Simulation summary

1. CsCl-type MnZn, (110) slab: r²SCAN (remark: on (110), O next to Mn, H to Mn and Zn) kinetic barrier to dissociation of surface-bound H$_{2}$O with the r2SCAN meta-GGA 0.99 eV, E$_{a}$(H$_{2}$O(g) dissociative adsorption, r2SCAN) 0.48 eV, TS energy for H$_{2}$O bond scission calculated with the r2SCAN meta-GGA 0.481 eV
2. Zr$_{3}$N (R$\bar{3}$c), Cu as a dilute alloying solute: r²SCAN enthalpy of dissolution per Cu atom 1.28 eV, enthalpy of solution of Cu at saturation 1.88 eV, volume change per Cu solute atom 14.0 Å3, change in heat of solution ΔH$_{sol}$ on going from the elemental reference to saturation 0.60 eV
3. TaPd$_{5}$Be$_{4}$ (P4/mmm): r²SCAN mass per unit volume 10.30 g/cc, E$_{hull}$ (compound itself excluded from the hull) 5 meV per atom, atomisation energy per atom 4.90 eV atom⁻¹, electronic DOS g(E$_{F}$) 0.34 per eV per atom
4. LaAgBi$_{2}$ (P4/nmm), neutral Bi-site vacancy, Bi-rich: r2SCAN+rVV10 defect formation energy 1.1 eV
5. Hf$_{4}$Zn$_{2}$O (C2/m): r²SCAN cell volume per atom 17 Å3/atom
6. W$_{7}$Mo$_{24}$Pt (Fm$\bar{3}$m): r²SCAN incompressibility 282 GPa
7. Sc$_{2}$Au (Pnma): r²SCAN incompressibility 91 GPa
8. Mg2CdZnS4 (I-42m): HSE06 computed smallest direct gap 3.44 eV, mass per unit volume 3.25 g/cc, E$_{hull}$ (compound itself excluded from the hull) 16 meV per atom
9. BaIrIn$_{2}$ (Cmcm), (112) slab: r²SCAN work function Φ 3.2 eV
10. K$_{3}$TcN$_{3}$ (P2$_{1}$/c): an optimally tuned hybrid (PBE-based) tuned fraction of short-range exact exchange 24.2 %, spread of the Wannier function used for tuning 5.41 Å²
11. Hf$_{2}$OsIr (Fm$\bar{3}$m): r2SCAN+rVV10 net magnetic moment μ 0.1 μB per atom
12. ScGa7N8 (Cm), (023) surface: r²SCAN surface energy per unit area 1.8 J/m²
13. MgFeIr (Imma), (001) slab: r²SCAN surface energy per unit area 1.9 J/m²
14. Y5Nb2O12 (P-1), (001) surface, another cut: r²SCAN surface energy per unit area 1.1 J/m²
15. In2MoO6 (P42/mnm): HSE06 net magnetic moment μ 0.0 μB per atom
16. Bi5Fe2O12 (C2/m): r2SCAN+U (remark: the magnetic order is undecided) maximum magnetic moment on an individual atom 3.93 Bohr magnetons, saturation magnetisation μ_0M_s 0.41 T, absolute spin polarisation at the Fermi level 96 %, E(lowest non-FM order) − E(FM) 0.0 meV per magnetic atom